Q: What does r²SCAN give for ZnTi3C (Cmcm, No. 63)?
A: The ρλ figure of merit along the worst transport axis is 39.3 ×10⁻¹⁶ Ω m².

Q: What does r²SCAN give for LaZn3 (R-3m)?
A: The ρλ figure of merit along the worst transport axis is 15.7 ×10⁻¹⁶ Ω m².

Q: What does r²SCAN give for NbNi9Sb2 (P4/mmm)?
A: The ρλ figure of merit along the worst transport axis is 78.4 ×10⁻¹⁶ Ω m².

Task: estimate the r²SCAN+rVV10 result for PtLa4PTe2 (P2/m, No. 10).
Answer: ρλ figure of merit along the worst transport axis 45.0 ×10⁻¹⁶ Ω m²

Task: estimate the r²SCAN result for InAg2Mg (P6_3/mmc, No. 194).
Answer: ρλ figure of merit along the worst transport axis 19.0 ×10⁻¹⁶ Ω m²

Task: estimate the r²SCAN result for Zn4CuPt3La2 (P-4m2, No. 115).
Answer: ρλ figure of merit along the worst transport axis 22.5 ×10⁻¹⁶ Ω m²

Task: estimate the r²SCAN+rVV10 result for ScLa3Se4 (Cmmm, No. 65).
Answer: ρλ figure of merit along the worst transport axis 15.6 ×10⁻¹⁶ Ω m²

Q: What does r²SCAN give for Y3Fe8Al (R3m)?
A: The ρλ figure of merit along the worst transport axis is 73.6 ×10⁻¹⁶ Ω m².

Task: estimate the r²SCAN result for BiNb2Ti (Cmcm, No. 63).
Answer: ρλ figure of merit along the worst transport axis 31.9 ×10⁻¹⁶ Ω m²

Task: estimate the r²SCAN result for Ga2Rh8V (C2/m, No. 12).
Answer: ρλ figure of merit along the worst transport axis 18.9 ×10⁻¹⁶ Ω m²

Task: estimate the r²SCAN result for PtNi8Si4B2 (I-42m, No. 121).
Answer: ρλ figure of merit along the worst transport axis 48.2 ×10⁻¹⁶ Ω m²

Q: What does r²SCAN give for Rh2Mn (Pnma, No. 62)?
A: The ρλ figure of merit along the worst transport axis is 25.7 ×10⁻¹⁶ Ω m².

Task: estimate the r²SCAN result for AuRhTa2 (Pmmm, No. 47).
Answer: ρλ figure of merit along the worst transport axis 9.45 ×10⁻¹⁶ Ω m²

Task: estimate the r²SCAN result for CuPd8Sr3 (R3m, No. 160).
Answer: ρλ figure of merit along the worst transport axis 24.7 ×10⁻¹⁶ Ω m²

Task: estimate the r²SCAN result for SnNiYb (Pnma, No. 62).
Answer: ρλ figure of merit along the worst transport axis 27.1 ×10⁻¹⁶ Ω m²

Q: What does r²SCAN give for GaNi4B (Immm, No. 71)?
A: The ρλ figure of merit along the worst transport axis is 18.1 ×10⁻¹⁶ Ω m².